Calculated properties

γ-InSe (R3m) with P on 3.12% of the Se sites (5.3×10²⁰ cm⁻³), bulk layered crystal, periodic array of neutral dopants, site beside 3 In (in its layer's lower half, along z), at the undoped r2SCAN+rVV10 lattice, site symmetry 3m, no spin-orbit coupling | TASK on r2SCAN+rVV10 geometries (remark: not checked against measurements; another form is close in energy, and other methods may prefer it) | M_rms·V_cell for dopant scattering of holes (q = 0.52 Å⁻¹, states 0.36 eV from E_v) 220 eV Å³